According to DFT (r2SCAN), Sr2CoRhIn4 (space group Amm2) has an elastic constant (C44) of 26.8 GPa, an elastic constant (C55) of 27.9 GPa and an elastic constant (C66) of 50.1 GPa. At the DFT (r2SCAN) level, monoclinic Ca3Ga2Rh4 (space group C2/m, monoclinic) shows a permittivity at 633 nm (ε1) of -2.0 and a permittivity at 633 nm (ε2) of 16. According to DFT (r2SCAN), BaCu13 (space group Fm-3c) has a mean Bader charge (Ba) of 1.27 e and a mean Bader charge (Cu) of -0.10 e. According to DFT (r2SCAN), rhombohedral F3Pd (space group R-3c, rhombohedral) has a mean Bader charge (Pd) of 1.66 e and a mean Bader charge (F) of -0.55 e. At the DFT (r2SCAN) level, tetragonal Ga4Mn2Zr (space group I4/mmm, tetragonal) shows a nearest neighbours (Ga–Ga) of 2.52 Å, a nearest neighbours (Mn–Mn) of 2.60 Å and a nearest neighbours (Zr–Ga) of 2.78 Å. At the DFT (r2SCAN) level, tetragonal GePd2Pt (space group P4/mmm, tetragonal) shows a nearest neighbours (Pd–Pd) of 2.74 Å and a nearest neighbours (Pt–Ge) of 2.74 Å. According to DFT (r2SCAN), Mg5ZnGa2 (space group P63/mmc) has a width of hyperbolic range of 0.06 eV and a mean interband ε2 from 800 to 2500 nm of 34. At the DFT (r2SCAN) level, orthorhombic Ag5Al5Ca2 (space group Amm2, orthorhombic) shows an interband ε2 (0.5 eV) of 85, an interband ε2 (0.75 eV) of 44, an interband ε2 (1 eV) of 34, an interband ε2 (1.25 eV) of 28, an interband ε2 (1.5 eV) of 28 and an interband ε2 (2 eV) of 25. At the DFT (r2SCAN) level, cubic CoFeTaZn (space group F-43m, cubic) shows a states at Fermi level with spin-orbit coupling of 0.42 per eV per atom and a cohesive energy with spin-orbit coupling of 4.64 eV/atom. According to DFT (r2SCAN), orthorhombic AlCaGa2Pd (space group Imm2, orthorhombic) has a wavelength (dip in reflectance) of 440 nm and a reflectance (dip in reflectance) of 48 %. According to DFT (r2SCAN), Au3Sn2Si (space group C2/c) has a nearest neighbours (Au–Si) of 2.45 Å and a nearest neighbours (Au–Sn) of 2.78 Å. At the DFT (r2SCAN) level, trigonal Cl2FN3Sr6 (space group P-3m1, trigonal) shows a mean Bader basin volume (Sr) of 18.8 Å³, a mean Bader basin volume (N) of 22.1 Å³, a mean Bader basin volume (Cl) of 31.2 Å³ and a mean Bader basin volume (F) of 17.3 Å³. At the DFT (r2SCAN) level, HfZr8 (space group I4/mmm) shows a colour CIELAB (L*) of 79, a colour CIELAB (a*) of 2, a colour CIELAB (b*) of 3 and a colour CIELAB (C*) of 3. According to DFT (r2SCAN), hexagonal GaNNbTi (space group P-6m2, hexagonal) has an energy of formation of -1.07 eV per atom. At the DFT (r2SCAN) level, LaNi3Sn2 (space group P-62m) shows an absorption of a small sphere in water (400 to 700 nm) of 18 μm²/μm³ and an absorption of a small sphere in water (700 to 1350 nm) of 6.1 μm²/μm³. According to r2SCAN+U, ZnFeTi(PO4)3 (space group R3c) has an electrons per atom (filled shells, P 3p) of 1.0, a band centre from the valence band top (filled shells, P 3p) of -5.25 eV, an electrons per atom (filled shells, O 2p) of 5.1 and a band centre from the valence band top (filled shells, O 2p) of -3.03 eV.